First-principles data

* Al(111) slab, initially bare, with H surface coverage of 10.9 atoms per square nanometre, removal of one surface atom as AlH(g), 0.83 nm² cell: rev-vdW-DF2//r2SCAN+rVV10 (remark: not checked against measurements; a rebuilt layer, which a real surface needn't reach; an upper bound) removal energy (at the easiest site found, with any ligands taken from the surface) 3.23 eV
* CHCHC(CHC)CHC/Ni(111): RPBE//rev-vdW-DF2 (remark: the same calculation in rev-vdW-DF2 missed its lab check) formation energy (against CH4(g) and H2(g)) 10.81 eV
* zinc-blende SiGe, interstitial vanadium atom, an ordered alloy, in its lowest form at each charge: HSE (remark: the spin is unsure; not checked against measurements) transition level above valence band (+1/0) 1.05 eV, pressure coefficient of the transition level's height above the valence band (+1/0) -39 meV/GPa, pressure coefficient of the transition level's depth below the conduction band (+1/0) 21 meV/GPa
* the gas-phase dissociative ionization e⁻ + Pt(CO)2(NH3) → Pt(CO)(NH3)⁺ + CO + 2 e⁻: PBE0-D3(BJ)//ωB97X-D3(BJ) (remark: not checked against measurements) thermochemical threshold energy at 0 K 8.61 eV
* Al(C₂H₅) adsorbed on the Al/Ni-terminated NiAl(110) surface: rev-vdW-DF2 net Bader charge on the adsorbate 0.84 e, work function change on adsorption (one adsorbate per 0.94 nm²) -0.42 eV, highest harmonic wavenumber of the adsorbate 2992 cm-1
* single gas-phase pair of neutral Cu and Ta atoms, lowest electronic state found, relative to the separate atoms: scalar-relativistic CCSD(T) (remark: not checked against measurements; lacks spin-orbit coupling, which matters here; less sure, as one determinant describes the pair poorly) interaction energy (1 Å apart) 142.4 eV, interaction energy (1.1 Å apart) 86.62 eV, interaction energy (1.2 Å apart) 52.99 eV, interaction energy (1.3 Å apart) 32.59 eV, interaction energy (1.4 Å apart) 20.15 eV
* freestanding (001) film of orthorhombic TiO₂ (brookite, space group Pbca) with a thickness of 6 cation layers, indexed on a 9.2 × 5.4 × 5.1 Å cell, with 2 × (O added as a peroxide) on each face per 50 Å² cell: PBEsol on r2SCAN+rVV10 geometries (remark: not checked against measurements; these methods wrongly put other TiO2 phases below rutile) energy relative to the bulk rutile (P42/mnm) phase and free O2 at 0 K 290.8 meV per cation, energy of the crystal that it was cut from relative to the bulk rutile (P42/mnm) phase -41.9 meV per cation
* densified amorphous SiO2, one Kr atom, at one cell's lowest site, centred 2.95 Å from the nearest atom of the undisturbed glass, closest contact Kr to O 3.03 Å: PBE0-D3(BJ) on r2SCAN+rVV10 geometries (remark: not checked against measurements; the glass is a bond-switching model) solution energy (from the free gas, negative if bound) -0.01 eV
* Ta(NMe2)5 adsorbed on Si(110), with one H on each top Si atom, coverage 0.80 per nm², intact: ωB97M-V//r2SCAN+rVV10 (remark: not checked against measurements) adsorption energy (negative if bound) -0.80 eV
* product complex for the gas-phase ligand-exchange reaction Zn(CH₃)₂ + AlCl₃ → Zn(CH₃)Cl + Al(CH₃)Cl₂, singlet: ωB97X-D3(BJ) Zn-C distance (bond that the reaction breaks) 4.64 Å, Zn-C Mayer bond order (bond that the reaction breaks) 0.00, Al-Cl distance (bond that the reaction breaks) 2.26 Å, Al-Cl Mayer bond order (bond that the reaction breaks) 0.67, Zn-Cl distance (bond that the reaction forms) 2.33 Å, Zn-Cl Mayer bond order (bond that the reaction forms) 0.54
* amorphous In-Ga oxide (In:Ga = 2:1), Ga atom (bonded to 4 O; 3.43 Å from the defect) at an O vacancy (charge +2; the missing O was bonded to 2 In and 2 Ga; nearest metals Ga at 2.2 Å, In at 2.6 Å, In at 2.7 Å, Ga at 2.7 Å and Ga at 3.4 Å): HSE06 on r2SCAN geometries (remark: such values missed their lab check; a learned potential made the glass) quadrupole coupling C_Q of ⁷¹Ga 13.9 MHz
* F-terminated α-Al₂O₃(0001) with a bridging F coverage of 15.3 nm⁻², surface Al atom (bonded to 2 F and 3 O, and to O of the adsorbate; 0.8 Å below the adsorbate-free surface's top heavy atom; one of 2 alike) beside reacted atomic O (turned into FO (with F from the slab, on Al)), coverage 0.73 per nm²: r2SCAN ΔSCF on r2SCAN+rVV10 geometries (remark: its lab check passed, but had no case like this; other products may be lower) core-level Al 2p3/2 binding-energy shift (relative to the substrate's own line) 0.18 eV, initial-state part of the Al 2p3/2 shift (relative to the substrate's own line) -0.14 eV, final-state (screening) part of the Al 2p3/2 shift (relative to the substrate's own line) 0.32 eV
* uncovered Ru(0001) compared with a SiOCH surrogate, methylated amorphous SiO₂ carrying 2.8 Si-bound CH₃ and 1.4 OH per nm², initial uptake of (2,4-dimethylpentadienyl)(ethylcyclopentadienyl)ruthenium after the inhibitor acetylacetone (enol) (100 Pa; a full layer wherever it stays), precursor at 10 Pa: transition-state theory on rev-vdW-DF2//r2SCAN+rVV10 (no better than guessing on published processes) (remark: this method missed its lab check on sticking probabilities; first steps on ideal surfaces, not a film's selectivity; one patch of a glass that a learned potential made; the limits are for a further step that takes 1 s or no time; the slab may have a lower form; this approach missed its lab check on selectivity; uptake on Ru(0001) may be too high; uptake on SiOCH may be too low) lower limit of log10 of the uptake rate on Ru(0001) over that on SiOCH (150 °C) -1.1, upper limit of log10 of the uptake rate on Ru(0001) over that on SiOCH (150 °C) 0.3
* aqueous conversion of [TiO(C3H4O4)(H2O)4]²⁺ (distorted octahedral, singlet, ligand bound by 1 carboxyl O, protonated at carboxyl O ×2) to [Ti(C3H3O4)(OH)(H2O)3]²⁺ (octahedral, singlet, ligand bound by 2 carboxyl O, protonated at carboxyl O), balanced by liquid water; ligand, in any protonation state: malonate: r2SCAN-D4/SMD//B3LYP-D4 with no outer waters (remark: not checked against measurements) standard Gibbs energy change at 25 °C -1.8 kJ/mol
* β′-AgZn [Pm-3m]: GGA-PBEsol (remark: not checked against measurements) squared Drude plasma energy 91.1 eV²
* S substituting for Sc at the Al₃Sc(111)/Ti-terminated TiN(111) coincidence interface, one solute atom per 0.87 nm², matched at 1:4 surface cells, rotated by 0°, TiN strained by -3.4% and -3.4%: r²SCAN (remark: not checked against measurements; an idealized interface, with no sites tried inside the TiN) segregation energy from a substitutional site in bulk Al3Sc (negative if bound) (most stable site) -2.22 eV